DFT results

Al3Ga2Sr2Ba (P63/mmc, #194) was studied in BEEF-vdW, where its density of states within about 0.4 eV of the Fermi energy equals 0.442 states/eV per atom.

The neutral point defect V_Zn (8-fold site) in Al2Zn9Y3 (C2/m, #12) (28-atom supercell) was studied in HISS, where its density of states within about 0.4 eV of the Fermi energy equals 0.393 states/eV per atom.

In4AuIrSr2 (Amm2, #38) was studied in optPBE-vdW, where its density of states within about 0.4 eV of the Fermi energy equals 0.483 states/eV per atom.

Within r2SCAN+rVV10, the point defect C_N (next to 6 Nb) in ordered Ta0.6Nb0.4N (P-6m2, #187) (doped with 20% carbon) is found to have a density of states within about 0.4 eV of the Fermi energy of 0.297 states/eV per atom.

The point defect P_As (next to 6 Hf) in HfMnAs2 (P-3m1, #164) (doped with 6.25% phosphorus) was studied in DFT (PBEsol), where its density of states within about 0.4 eV of the Fermi energy equals 0.505 states/eV per atom, its spin polarisation in the vicinity of the Fermi level equals -8.55 %, its net spin magnetic moment per cell equals 25.48 μB and its highest spin moment of any atom equals 3.128 μB.

Within HISS, GaPdF6 (P-1, #2) is found to have a density of states within about 0.4 eV of the Fermi energy of 0.327 states/eV per atom.

Pb substituting for Sn (site 3 of 3) in Sn5BiSe6 (C2/m) (1 in 20) was studied in hybrid DFT (HSE06) (remark: doubtful: the cells may differ in a second way, such as a distortion that only some of them made, so their differences needn't come from the stated change), where its density of states within about 0.4 eV of the Fermi energy equals 0.292 states/eV per atom.

Measurements on Co5Y (P6/mmm) find an ordered moment of 1.72 μB (CaCu5 type, for Co, 3g site, neutron diffraction). Within DFT (r2SCAN), Co5Y (P6/mmm, #191) is found to have a density of states within about 0.4 eV of the Fermi energy of 1.042 states/eV per atom, a spin polarisation in the vicinity of the Fermi level of -73.18 % and a highest spin moment of any atom of 1.880 μB.